First-principles data

| Crystal | Symmetry | System | Functional | Remark | Result |
|---|---|---|---|---|---|
| In2Sb2S3Te3 | Cm, No. 8 | - | PET-OMat-S+D3(BJ) (machine-learned potential) | without LO-TO splitting | top zone-centre optical mode 276 cm-1 |
| CdCl2 | R-3m, No. 166 | two-dimensional (2D) nanosheet, layer count 3 | HSE06@PBE | - | E_vac − E_CBM 3.99 eV |
| HfSnS4 (110) surface | Imma, No. 74 | film 5.2 angstroms in thickness | DFT (r2SCAN) | - | IP 6.25 eV |
| YLuAl2O6 | R3, No. 146 | - | MACE-MPA-0 (machine-learned potential) | - | stiffness matrix element C44 74.05 GPa; highest Γ-point phonon frequency of the simulation cell 679.6 cm-1; Poisson's ratio νH in the Hill approximation 0.303; longitudinal sound velocity vl (polycrystalline) 6.894 km s⁻¹; speed of sound (shear waves, polycrystal) 3.663 km s⁻¹; elastic Debye temperature θD 541.7 K |
| Ga4PAsSb2 | P1, No. 1 | neutral antisite gallium on the antimony sublattice (Ga_Sb) (site 1 of 2), 32 atoms/cell | DFT (r2SCAN) | - | density of states within about 0.4 eV of the Fermi energy 0.143 states/eV per atom |
| ordered NaCl0.6Br0.4 (100) surface | C2/m, No. 12 | film 9.1 angstroms in thickness | MACE-MPA-0+D3(BJ) (machine-learned potential) | - | E_surf 0.39 J/m² |
| Al6As3SbP2 | Cm | - | HSE06@PBE | - | calculated bandgap energy 1.86 eV |
| AgAl3 (11-20) surface | P-6m2, No. 187 | film 13.0 angstroms in thickness | DFT-PBEsol | - | electron work function 4.29 eV |